Calculated properties

| Crystal | Symmetry | System | Method | Remark | Result |
|---|---|---|---|---|---|
| bare W(110) | - | bis(cyclopentadienyl)dimethylhafnium adsorbed on a full inhibitor layer of butanethiol (bound by BuSH → C4H9* + S* + ½ H2; 2.7 per nm²), 1.48 nm² cell | optB88-vdW//r2SCAN+rVV10 | not checked against measurements | E_ads of the molecule (negative = bound) -0.96 eV |
| electron-induced heterolytic cleavage SnHF2 → SnHF⁺ + F⁻ in the gas phase | - | - | ωB97M-V//ωB97X-D3(BJ) | not checked against measurements | thermodynamic threshold (T = 0 K) 9.52 eV |
| (110) face of bare molybdenum | - | ordered monolayer of the thiol C4H10S (R-SH → RS* + ½ H2, R = butyl), molecular coverage 3.58 nm⁻², 1 per periodic cell | r2SCAN+rVV10 on rev-vdW-DF2 geometries | this kind of calculation missed its lab check; such changes were mostly too negative | work function difference (coated minus uncoated) -1.62 eV |
| O on As's site with added H near the interface of Al2O3 on As-terminated In0.5Ga0.5As(001) | - | at a depth of 4.4 Å in In0.5Ga0.5As, measured from interface 1 between its upper As-terminated (001) face and Al2O3 | TASK | one site in one model; its depth differs with its charge; the same calculation in HSE06 missed its lab check | Et − Ev (+2/0), In0.5Ga0.5As 0.16 eV |
| gas-phase DEA reaction e⁻ + SeI → Se⁻ + I | - | - | r2SCAN-D4//ωB97X-D3(BJ) | not checked against measurements | thermodynamic threshold (T = 0 K) 0.10 eV |
| baddeleyite-type hafnium(IV) oxide | - | C incorporated on the O sublattice, lowest-energy structure taken separately for each charge | HSE06 | the supercell may bias an open shell's anisotropy; not checked against measurements | CTL (+3/+1) referenced to the valence band edge, cell volume changed hydrostatically by -1.5% 2.917 eV; CTL (+3/+1) referenced to the valence band edge, cell volume changed hydrostatically by +1.5% 2.874 eV; (+3/+1) charge transition level above the VBM at -2% biaxial strain in the (001) plane 2.973 eV; (+3/+1) charge transition level above the VBM at +2% biaxial strain in the (001) plane 2.873 eV; ε(+3/+1) − E_VBM under [100] uniaxial stress at -1% strain 2.917 eV; ε(+3/+1) − E_VBM under [100] uniaxial stress at +1% strain 2.849 eV |
| amorphous InGaZnO4 of low density (5.53 g/cm³) | - | O atom (bonded to 3 In and 1 Zn; 2.65 Å from the defect) at an O vacancy holding one H (charge +1; as H on metal; the missing O was bonded to 3 In and 1 Zn; nearest metals In at 1.8 Å, In at 2.5 Å, In at 2.8 Å, In at 2.9 Å and Zn at 3.0 Å) | HSE06 on r2SCAN geometries | such values missed their lab check; a learned potential made the glass; the sign means little, as η is near 1 | oxygen-17 quadrupolar coupling C_Q -3.24 MHz |
| gaseous Ru(O2CH)⁻ | - | quintet, anion of: (formato)ruthenium | ωB97X-D3(BJ) | - | Hirshfeld charge of the ruthenium atom -0.35 e; Hirshfeld charge on the formato ligand -0.65 e; spin population (Hirshfeld) of the ruthenium atom 3.86; Hirshfeld spin population on the formato ligand 0.14 |
| OSG network (SiCOH) of composition Si30C10O55H30 with a third as many CH3 groups as silicon atoms | - | reaction Si-CH3 + NH3 → Si-NH2 + CH4 of one molecule with one Si-CH3 bond, one bond chosen for a low TS, 1.84 Å long, coordination 3 O + 1 C at the attacked Si and 3 H + 1 Si at the leaving C, angles to the bond at that C 107°, 113°, 114° | PBE0-D3(BJ) on r2SCAN+rVV10 geometries | the glass is a bond-switching model | computed zone-center band gap of the bare supercell before adding the molecule 8.08 eV; computed supercell band gap at Γ with the unreacted molecule nearby 6.52 eV; computed E_LUMO − E_HOMO at Γ for the TS cell 5.89 eV; computed product-state energy gap of the cell at the Gamma point 6.91 eV |
| Al(CH3)2(ads) on (Al,Ni)-terminated NiAl(110) with preadsorbed Al (12.8 nm⁻²) | - | in-plane cell area 0.94 nm² | RPBE//rev-vdW-DF2 | the same calculation in rev-vdW-DF2 missed its lab check on clean surfaces; an adsorbed state may be short-lived | formation energy referenced to solid Al and gas-phase CH4 and H2 1.29 eV; E_ads − E_ads(clean surface), positive if weaker 0.47 eV |
| a-Ir65Al35 | - | generated by melt quenching | PBEsol | a learned potential made the glass | minimum Al–Al pair distance r_min 2.54 Å; minimum Al–Ir interatomic distance 2.37 Å; minimum Ir–Ir pair distance r_min 2.50 Å |
| aqueous hydrolysis of the silicon model compound SiH2F-SiH3 at the Si-Si bond | - | associative reaction in pure water with 3 more waters included explicitly | ωB97M-V/SMD//B3LYP-D4 | this method missed its lab check; the vibrations don't confirm a saddle | ΔG‡ component at 25 °C from the electronic energy in vacuum 133.3 kJ/mol; continuum solvation contribution to the Gibbs energy of activation at 25 °C -79.5 kJ/mol; vibrational zero-point term in the activation Gibbs energy at T = 25 °C -2.2 kJ/mol; ΔH_therm contribution to ΔG‡(25 °C) -1.2 kJ/mol; entropy term (-TΔS) of the free energy barrier at 25 °C 41.5 kJ/mol |
| one Cl atom replacing one O atom in amorphous In-Ga oxide (In:Ga atomic ratio 1:1) | - | average over sites, Fermi energy at the conduction band bottom, with respect to ½Cl2 and ½O2 | HSE06 (relaxed in HSE06) | a learned potential made the glass; not checked against measurements | charged-state formation energy (q = +1) 2.19 eV |
| MoF4 + Cl⁻ channel of DEA to gaseous MoF4Cl | - | - | PBE0-D3(BJ)//ωB97X-D3(BJ) | not checked against measurements | thermodynamic threshold (T = 0 K) -0.87 eV |
| SiI2OH adsorbed on Si-terminated Mo3Si(110) | - | - | r2SCAN+rVV10//rev-vdW-DF2 | the same calculation in rev-vdW-DF2 missed its lab check | reaction energy of formation from gaseous H2O, SiH4, HI and H2 -4.26 eV |
| Al cluster with 3 atoms on θ-TaN(0001), the next N sites being fully occupied by NH | - | before reaction with the surface | r2SCAN+rVV10 | this method missed its lab check; the program warned about an electronic state; the slab's magnetism may be an artefact; an idealized termination | energy of the heaped or upright form less the flat-lying form 0.04 eV |
| Y-doped wurtzite Al0.75Sc0.25N with Y on 8.33% of cation sites | - | (0001) film with εxx = εyy = -3% in the film plane, one Al32Sc12Y4N48 SQS supercell, all dipoles reversed together via the layered hexagonal structure | r2SCAN | not checked against measurements | ferroelectric switching barrier 505.1 meV per formula unit; ΔE(reversed − initial), same dopant site occupancy 14.2 meV per formula unit |
| Br-terminated Si(001)-(2×1) except at the reaction site | - | reaction SiH3CH3(g) → SiH2CH3* + H* (dissociative adsorption) at the two atoms of one dimer (bare Si and bare Si), A = 2.36 nm² per surface cell | transition-state theory on HSE06-D3(BJ)//r2SCAN+rVV10 with a CCSD(T) cluster correction | r2SCAN+rVV10 missed its lab check on barriers | decadic logarithm of the rate per available site in 1/s, from the gas phase over the barrier, at 1 Torr and 400 °C 3.7; decadic logarithm of the rate per available site in 1/s, from the gas phase over the barrier, at 1 Torr and 600 °C 3.2; decadic logarithm of the rate per available site in 1/s, from the gas phase over the barrier, at 1 Torr and 800 °C 3.0; decadic logarithm of the rate per available site in 1/s, from the gas phase over the barrier, at 1 Torr and 1000 °C 2.9; log10 k_ads→TS (k in s⁻¹) at 400 °C 9.8; log10 k_ads→TS (k in s⁻¹) at 600 °C 10.5 |
| gaseous MgCl | - | name: magnesium monochloride | PBE0-D3(BJ)//ωB97X-D3(BJ) | not checked against measurements | vertical ionisation energy (VIE) 7.89 eV; ionization energy (adiabatic) 7.83 eV; EA_v 1.40 eV; adiabatic electron affinity (EA_a) 1.51 eV; VDE (anion) 1.61 eV |
| isolated neutral Si–Xe atom pair | - | energies in the center-of-mass system, collision at zero impact parameter, lowest state found | scalar-relativistic MP2 | not checked against measurements | distance of closest approach at 1 eV 2.327 Å; distance of closest approach at 3 eV 2.063 Å; distance of closest approach at 10 eV 1.751 Å; distance of closest approach at 30 eV 1.455 Å; distance of closest approach at 100 eV 1.109 Å; distance of closest approach at 300 eV 0.818 Å |
| zincblende Si0.5Ge0.5 | F-43m | Cu incorporated on the Si sublattice, an ordered alloy, charge 0, spin 1/2, about Cs symmetry, nucleus: Ge with 1 Cu at 2.33 Å and 3 Si at 2.38 to 2.41 Å, 3.85 Å from the atom with the most spin | DD-PBE0 on HSE06 geometries | not the lowest state that a search found; not HSE06's ground state; probably depends on the cell's size; a mean over unlike nuclei or directions; sensitive to the k-mesh; rough, as it's sensitive to the k-mesh; the isotropic part lacks core polarization | ⁷³Ge isotropic HF parameter a -19.1 MHz; uniaxial part (A∥ − A_iso)/2 of the Ge-73 hyperfine tensor -3.62 MHz |
| MoCl2Br2 + Br⁻ channel of DEA to gaseous MoCl2Br3 | - | - | PBE0-D3(BJ)//ωB97X-D3(BJ) | not checked against measurements | thermodynamic threshold (T = 0 K) -2.00 eV |
| GaMe3 adsorbed on bare rutile SnO2(110) | - | coverage 0.78 per nm², reacted: split into GaC2H6 (on O) and CH3 (on O), 1 Ga-C bond opened | r2SCAN+rVV10 | not checked against measurements; electrons probably enter the slab's conduction band, so it's sensitive to the cell and method; depends on the slab's thickness; other products may be lower | reactive chemisorption energy, gas-phase reference (negative = exothermic) -3.10 eV |
| gas-phase dissociative ionization e⁻ + GeH2(OMe)2 → GeH(OMe)2 + H⁺ + 2 e⁻ | - | - | CCSD(T)//ωB97X-D3(BJ) | not checked against measurements | thermodynamic threshold (T = 0 K) 17.19 eV |
| an O vacancy near the interface of Al2O3 on GaN(0001) | - | 1.1 Å into the amorphous Al2O3 from interface 2, the N face, (000-1), of GaN against Al2O3, total charge 0, reaction: among the atoms of the O vacancy + H2, a step that breaks O-Al, Al-O, Al-Al, Al-H and O-H and forms Al-O, Al-H, Al-H, Al-O, Al-H, Al-O and Al-H | HISS | one path at one site in one model; the start differs between HSE06 and r2SCAN; not checked against measurements | energy of the final state relative to the initial state -1.82 eV |
| splitting of a free GeCl2(OH)2 molecule into neutral GeCl(OH)2 and Cl fragments | - | - | r2SCAN-D4//ωB97X-D3(BJ) | not checked against measurements | BDE at 0 K 3.88 eV |
| initially clean bixbyite In2O3(111) with 1.7 O atoms per nm² each replaced by 2 F | - | surface area of 1.78 nm² per cell | HSE06//r2SCAN+rVV10 | - | valence band edge of the slab, referenced to the vacuum level -7.65 eV; conduction band minimum of the slab relative to vacuum -5.25 eV |
| rutile TiO2 | - | (101) film clamped to the lattice of IrO2, space group P21/c, the ideal rutile cell's axes, single domain at 0 K and fixed strain | PBEsol | the same calculation in r2SCAN+rVV10 missed its lab check; functionals disagree over twofold along one direction; undoped rutile TiO2 comes out much too soft | min. principal dielectric constant (static) 207; median eigenvalue of the static permittivity tensor εs 366; maximum principal static relative permittivity 690 |
| β-brass (CuZn) | Pm-3m | - | HSE06 | not checked against measurements | resistivity–mean free path product, constant-λ approximation 7.12 ×10⁻¹⁶ Ω m² |
| Ti(CH2)Cl3(a) → TiCl3(a) + CH2(a) on the Si-terminated (111) surface of TiSi2 with the C54 structure | - | - | rev-vdW-DF2 | this method puts whole depositions too far uphill | reaction energy E_rxn, non-interacting separate adsorbates -0.11 eV |
| copper | Fm-3m | (110) equi-biaxial tensile straining with free Poisson relaxation perpendicular to the plane | r2SCAN | - | M_biaxial (small-strain limit) 281 GPa |
| bare Au(111) | - | ordered monolayer of the carboxylic acid C5H10O2 (R-COOH → RCOO* + ½ H2, R = butyl), 4.58 molecules per nm², 1 per cell | optB88-vdW on rev-vdW-DF2 geometries | this kind of calculation missed its lab check; such changes were mostly too negative; noisy by about 0.05 eV; without the herringbone reconstruction | work function difference (coated minus uncoated) -0.84 eV |